Rb3InV2O8 (space group P-3m1), gap: HSE06, wavelength: 589, thickness: 500 | r²SCAN with independent particles and HSE06's gap, where absorption reaches 1 per μm | photon energy at α = 1 × 10⁴ cm⁻¹: 5.21 eV